crystal; system; theory; remark; desorption energy of the volatile etch product [eV]
CuCl₂ (001) surface; reaction Cu(PEt3)2* + 2 Cl* → Cu vacancy + CuCl2(PEt3)2(g) at a top Cu atom (originally bonded to 4 Cl), periodic surface cell, 1.67 nm² in area; r2SCAN+rVV10; "not checked against measurements; a lower magnetic state may exist; a state may be metastable; a structure isn't fully relaxed; another spin state is close in energy; includes a change of distant moments; its electronic state is in doubt"; 2.54